Ti7B10C2 in P-6m2 / r2SCAN meta-GGA / G-modulus 249.5 GPa / Young's modulus of elasticity 566 GPa
tetragonal BaLaV2O6 in P4/mmm / r2SCAN meta-GGA / G-modulus 104 GPa / Young's modulus of elasticity 263 GPa
hexagonal Zr3Co3GeSi2 in P-62m / r2SCAN meta-GGA / G-modulus 93 GPa / Young's modulus of elasticity 232 GPa
Ca3MnN3 in P63/m / r2SCAN meta-GGA / G-modulus 50 GPa / Young's modulus of elasticity 126 GPa
monoclinic CuHgSbSe3 in Cc / r2SCAN+rVV10 / G-modulus 18 GPa / Young's modulus of elasticity 45 GPa
cubic Ni23P6 in Fm-3m / DFT (PBEsol) / G-modulus 62 GPa / Young's modulus of elasticity 171 GPa
trigonal Li2Fe3ScTe6 in P-31m / r2SCAN meta-GGA / G-modulus 22 GPa / Young's modulus of elasticity 58 GPa
monoclinic In3As5F12 in Cc / r2SCAN+rVV10 / G-modulus 22 GPa / Young's modulus of elasticity 58 GPa
monoclinic Sb2O5 in C2/c / r2SCAN+U / G-modulus 89.1 GPa / Young's modulus of elasticity 223 GPa
Al2Si2O5(OH)4 in Cc / r2SCAN+rVV10 / G-modulus 26 GPa / Young's modulus of elasticity 68 GPa [measured: Al2Si2O5(OH)4 (kaolinite, P1): shear modulus = 19.7 GPa, Young's modulus = 51.97 GPa]
rhombohedral Ti4Mn in R-3c / r2SCAN meta-GGA / G-modulus 31 GPa / Young's modulus of elasticity 84 GPa
Y2Cr2O7 in I41/a / r2SCAN+U / G-modulus 99 GPa / Young's modulus of elasticity 256 GPa
cubic Hf3Ni8Zn5 in Pm-3m / DFT (PBEsol) / G-modulus 44 GPa / Young's modulus of elasticity 121 GPa
cubic perovskite PbZrO3 / r2SCAN meta-GGA / G-modulus 85 GPa / Young's modulus of elasticity 219 GPa
orthorhombic Mn5FeAl3B6 in Amm2 / r2SCAN meta-GGA / G-modulus 144 GPa / Young's modulus of elasticity 329 GPa
orthorhombic La2Fe3Ga9 in Cmcm / r2SCAN meta-GGA / G-modulus 46 GPa / Young's modulus of elasticity 117 GPa
ScTi5N6 in C2/m / r2SCAN meta-GGA / G-modulus 196 GPa / Young's modulus of elasticity 476 GPa
cubic Ta6IrAu in Pm-3 / r2SCAN meta-GGA / G-modulus 111 GPa / Young's modulus of elasticity 288 GPa
Li6Cu5AuAs2OCl2 in P4/mmm / SCAN / G-modulus 26 GPa / Young's modulus of elasticity 67 GPa
rhombohedral ScAlO3 in R-3 / r2SCAN meta-GGA / G-modulus 106 GPa / Young's modulus of elasticity 274 GPa [measured: ScAlO3 (perovskite, Pnma): shear modulus = 140 GPa (isotropic aggregate)]
tetragonal La2Sn2Te in I4/mmm / r2SCAN meta-GGA / G-modulus 28 GPa / Young's modulus of elasticity 72 GPa
pyrite-type RuO2, no spin / r2SCAN meta-GGA / G-modulus 164 GPa / Young's modulus of elasticity 418 GPa
monoclinic Na7BiSn2O10 in C2 / r2SCAN+rVV10 / G-modulus 55 GPa / Young's modulus of elasticity 136 GPa
hexagonal Hf6WSb2 in P-62m / r2SCAN meta-GGA / G-modulus 32 GPa / Young's modulus of elasticity 89 GPa
monoclinic Ca5Fe2N6 in C2/c / r2SCAN meta-GGA / G-modulus 50 GPa / Young's modulus of elasticity 128 GPa
trigonal ZnInPTe in P3m1 / r2SCAN+rVV10 / G-modulus 28 GPa / Young's modulus of elasticity 72 GPa
CrV2O3F3 in Pmn21 / r2SCAN+U / G-modulus 76 GPa / Young's modulus of elasticity 198 GPa
tetragonal CdIn2PbAs4 in I-42m / r2SCAN+rVV10 / G-modulus 24 GPa / Young's modulus of elasticity 64 GPa
orthorhombic YMoN2 in Pnma / r2SCAN meta-GGA / G-modulus 148 GPa / Young's modulus of elasticity 364 GPa
tetragonal Y2ZrCo2 in P4/mbm / DFT (PBEsol) / G-modulus 39 GPa / Young's modulus of elasticity 103 GPa
Heusler Co2FeIn in Fm-3m / r2SCAN meta-GGA / G-modulus 75 GPa / Young's modulus of elasticity 194 GPa
orthorhombic Co2Ni in Pnma / DFT (PBEsol) / G-modulus 121 GPa / Young's modulus of elasticity 310 GPa